Calculated properties

CsK2CoO2 in I4/mmm, neutral Cs interstitial, 30-atom cell, from the pure elements by r²SCAN+rVV10 => E_form 3.38 eV
CdIn2SnO6 in R3, neutral O vacancy (site 1 of 2), 30-atom cell, from the pure elements by MACE-MPA-0 (machine-learned potential) => E_form 3.86 eV
hexagonal ZrFe₃Ge₂ in P6₃/mmc, #194, neutral Fe self-interstitial (Feᵢ), 36-atom cell, chemical potentials of the pure elements by mBEEF (remark: doubtful: it includes the strain energy of another functional's geometry) => E_form 0.00 eV
trigonal Hf₂CoCu₃Al₂ in P3m1, #156, neutral Al self-interstitial (Alᵢ), 32-atom cell, chemical potentials of the pure elements by r²SCAN => E_form 0.33 eV
monoclinic ScBiSb₂Te₆ in Cm, #8, neutral Sb vacancy (V_Sb) (site 2 of 2), 30-atom cell, chemical potentials of the pure elements by r²SCAN (remark: doubtful: it includes the strain energy of another functional's geometry) => E_form 1.54 eV
hexagonal close-packed rubidium, neutral Rb self-interstitial (Rbᵢ), 36-atom cell, chemical potentials of the pure elements by DFT-LDA (remark: doubtful: it includes the strain energy of another functional's geometry) => E_form 0.00 eV
tetragonal Ba₂Ag₃Al₄Sn in P4̄m2, #115, neutral Ag-on-Al antisite defect (Ag_Al) (site 2 of 3), 30-atom cell, chemical potentials of the pure elements by SevenNet-l3i5 (machine-learned potential) => E_form 0.34 eV
tetragonal RuIr₆Ni in P4/mmm, #123, neutral Ir-on-Ni antisite defect (Ir_Ni), 32-atom cell, chemical potentials of the pure elements by r²SCAN => E_form -0.24 eV
Ba5Al5P in P-6m2, neutral Ba vacancy (9-fold site), 44-atom cell, from the pure elements by PET-OMat-S (machine-learned potential) => E_form 0.61 eV
rhombohedral AlSnS₂ in R3̄m, #166, neutral S-on-Al antisite defect (S_Al), 28-atom cell, chemical potentials of the pure elements by HSE (remark: doubtful: it includes the strain energy of another functional's geometry) => E_form 4.92 eV
trigonal Ca₃Ag₂Zn₂P₄ in P3̄m1, #164, neutral Zn vacancy (V_Zn), 33-atom cell, chemical potentials of the pure elements by DFT-LDA (remark: doubtful: it includes the strain energy of another functional's geometry) => E_form 1.63 eV
Y4Al2O9 in P21/c, neutral O vacancy (site 4 of 9), 60-atom cell, from the pure elements by r²SCAN => E_form 6.57 eV